Simulation summary

Task: estimate the CCSD(T) on pairs of molecules (with Hartree-Fock, MP2 and D4 for the rest) result for Se [R-3].
Answer: CCSD(T) lattice energy 137.2 kJ mol⁻¹

Task: estimate the CCSD(T) on pairs of molecules (with Hartree-Fock, MP2 and D4 for the rest) result for C₂SF₆ [P2₁/m].
Answer: CCSD(T) lattice energy 40.5 kJ mol⁻¹